We ran r²SCAN+rVV10 on CsAlTe2 (space group I-42d) and found that its density is 4.44 g cm⁻³ and its E_coh is 3.33 eV per atom.

When chalcopyrite BeGeP2 is calculated with r²SCAN+rVV10, the density is 3.44 g cm⁻³, the E_compound − E_competing phases is -41 meV per atom and the E_coh is 4.10 eV per atom.

When CaMn2Nb3O9 (space group P3c1) is calculated with r²SCAN, the density is 5.34 g cm⁻³, the E_compound − E_competing phases is 119 meV per atom, the E_coh is 6.15 eV per atom and the density of states at the Fermi energy is 0.20 per eV per atom.

When Tl2SrO2 (space group P-3m1) is calculated with r²SCAN, the density is 8.23 g cm⁻³ and the E_coh is 3.95 eV per atom.